aqueous ligand substitution [HfCl(OH)₃(H₂O)₂] + H⁺ + Cl⁻ → [HfCl₂(OH)₂(H₂O)₂] + H₂O by PBE0-D3(BJ)/SMD//B3LYP-D4 with 12 explicit outer waters (remark: not checked against measurements, and ωB97M-V/SMD's mean absolute error on binding constants is 1.8 log units) -> common logarithm of the reaction equilibrium constant at 25 °C -1.1
reaction of [Ti(OH)₄(H₂O)₂] with NH₂OH in water to give [Ti(NH₂O)(OH)₃(H₂O)] and 2 H₂O, ligand, in any protonation state: hydroxylamine by PBE0-D3(BJ)/SMD//B3LYP-D4 with no outer waters (remark: not checked against measurements, and ωB97M-V/SMD's mean absolute error on binding constants is 8.1 log units) -> common logarithm of the reaction equilibrium constant at 25 °C 9.0
the aqueous equilibrium [WO2(H3SiO4)(OH)(H2O)2] + H4SiO4 ⇌ [WO2(H3SiO4)2(H2O)2] + H2O, ligand, in any protonation state: silicate by LC-ωPBE-D3(BJ)/SMD//B3LYP-D4 with no outer waters (remark: not checked against measurements, and ωB97M-V/SMD's mean absolute error on binding constants is 8.1 log units) -> common logarithm of the reaction equilibrium constant at 25 °C 0.7
the aqueous equilibrium [TiO(H2O)5]²⁺ + C2H8O7P2 ⇌ [Ti(C2H7O7P2)(OH)(H2O)3]²⁺ + 2 H2O, ligand, in any protonation state: 1-hydroxyethane-1,1-diphosphonate by PBE0-D3(BJ)/SMD//B3LYP-D4 with 12 explicit outer waters (remark: not checked against measurements, and ωB97M-V/SMD's mean absolute error on binding constants is 1.8 log units) -> common logarithm of the reaction equilibrium constant at 25 °C 3.1
reaction of [Ti(OH)₄(H₂O)₂] with C₇H₆O₃ in water to give [Ti(C₇H₄O₃)(OH)₂(H₂O)₂] and 2 H₂O, ligand, in any protonation state: salicylate by LC-ωPBE-D3(BJ)/SMD//B3LYP-D4 with no outer waters (remark: not checked against measurements, and ωB97M-V/SMD's mean absolute error on binding constants is 8.1 log units) -> common logarithm of the reaction equilibrium constant at 25 °C 8.2
aqueous equilibrium [Hf(OH)4(H2O)2] + NO3⁻ + H⁺ ⇌ [Hf(NO3)(OH)3(H2O)3], ligand, in any protonation state: nitrate by ωB97M-V/C-PCM//B3LYP-D4 with no outer waters and a literature proton hydration energy (remark: not checked against measurements, and ωB97M-V/SMD's mean absolute error on binding constants is 8.1 log units) -> common logarithm of the reaction equilibrium constant at 25 °C -0.3
[TiO(H₂O)₅]^2+ + C₄H₆O₆ <=> [TiO(C₄H₆O₆)(H₂O)₄]^2+ + H₂O (aqueous), ligand, in any protonation state: L-tartrate by ωB97M-V/SMD//B3LYP-D4 with 12 explicit outer waters (remark: not checked against measurements, and ωB97M-V/SMD's mean absolute error on binding constants is 1.8 log units) -> common logarithm of the reaction equilibrium constant at 25 °C 0.7, ΔrG° at 25 °C -4.3 kJ/mol
aqueous ligand exchange reaction [GeF(OH)₅]²⁻ + HF → [GeF₂(OH)₄]²⁻ + H₂O by ωB97M-V/SMD//B3LYP-D4 with no outer waters (remark: not checked against measurements, and ωB97M-V/SMD's mean absolute error on binding constants is 8.1 log units) -> common logarithm of the reaction equilibrium constant at 25 °C 10.9, ΔrG° at 25 °C -62.3 kJ/mol
reaction [WO₂F(OH)(H₂O)₂] + HF ⇌ [WO₂F₂(H₂O)₂] + H₂O in aqueous solution by ωB97M-V/C-PCM//B3LYP-D4 with no outer waters (remark: not checked against measurements, and ωB97M-V/SMD's mean absolute error on binding constants is 8.1 log units) -> common logarithm of the reaction equilibrium constant at 25 °C 5.2
the aqueous equilibrium [NbF4(OH)(H2O)] + HF ⇌ [NbF5(H2O)2] by ωB97M-V/SMD//B3LYP-D4 with no outer waters (remark: not checked against measurements, and ωB97M-V/SMD's mean absolute error on binding constants is 8.1 log units) -> common logarithm of the reaction equilibrium constant at 25 °C 1.8, ΔrG° at 25 °C -10.0 kJ/mol
[PtCl₅(OH)]²⁻ + H⁺ + Cl⁻ ⇌ [PtCl₆]²⁻ + H₂O in water by r2SCAN-D4/SMD//B3LYP-D4 with no outer waters and a literature proton hydration energy (remark: not checked against measurements, and ωB97M-V/SMD's mean absolute error on binding constants is 8.1 log units) -> common logarithm of the reaction equilibrium constant at 25 °C 12.6
reaction [MoO₂(C₃H₃O₄)(OH)(H₂O)] + C₃H₄O₄ ⇌ [MoO₂(C₃H₃O₄)₂(H₂O)] + H₂O in aqueous solution, ligand, in any protonation state: malonate by ωB97M-V/SMD//B3LYP-D4 with 12 explicit outer waters (remark: not checked against measurements, and ωB97M-V/SMD's mean absolute error on binding constants is 1.8 log units; a species often fell apart among outer waters) -> common logarithm of the reaction equilibrium constant at 25 °C 1.0, ΔrG° at 25 °C -5.9 kJ/mol
reaction [Hf(OH)₄(H₂O)₂] + C₂H₅NO₂ ⇌ [Hf(C₂H₅NO₂)(OH)₄(H₂O)] + H₂O in aqueous solution, ligand, in any protonation state: glycinate by PBE0-D3(BJ)/SMD//B3LYP-D4 with 12 explicit outer waters (remark: not checked against measurements, and ωB97M-V/SMD's mean absolute error on binding constants is 1.8 log units) -> common logarithm of the reaction equilibrium constant at 25 °C 1.5
aqueous equilibrium [TaO(OH)4(H2O)]⁻ + C4H6O6 ⇌ [Ta(C4H3O6)(OH)3]⁻ + 3 H2O, ligand, in any protonation state: L-tartrate by LC-ωPBE-D3(BJ)/SMD//B3LYP-D4 with no outer waters (remark: not checked against measurements, and ωB97M-V/SMD's mean absolute error on binding constants is 8.1 log units) -> common logarithm of the reaction equilibrium constant at 25 °C 20.1
the aqueous equilibrium [GeCl3(OH)3]²⁻ + Cl⁻ + H⁺ ⇌ [GeCl4(OH)2]²⁻ + H2O by PBE0-D3(BJ)/SMD//B3LYP-D4 with no outer waters and a literature proton hydration energy (remark: not checked against measurements, and ωB97M-V/SMD's mean absolute error on binding constants is 8.1 log units) -> common logarithm of the reaction equilibrium constant at 25 °C 8.7
reaction [Ti(OH)₄(H₂O)₂] + HCO₃⁻ + H⁺ ⇌ [Ti(HCO₃)(OH)₃(H₂O)₂] + H₂O in aqueous solution, ligand, in any protonation state: carbonate by PBE0-D3(BJ)/SMD//B3LYP-D4 with 12 explicit outer waters (remark: not checked against measurements, and ωB97M-V/SMD's mean absolute error on binding constants is 1.8 log units) -> common logarithm of the reaction equilibrium constant at 25 °C 9.8